Computed values

Calculations on Ag$_{2}$MgSiSeTe$_{3}$ [Cm] with PBEsol yield an average distance from the Mg site to its 4 nearest neighbors of 2.785 Å.

With r2SCAN, we obtain for MgSnAs$_{2}$ [Cm] an average distance from the Mg site to its 4 nearest neighbors of 2.587 Å.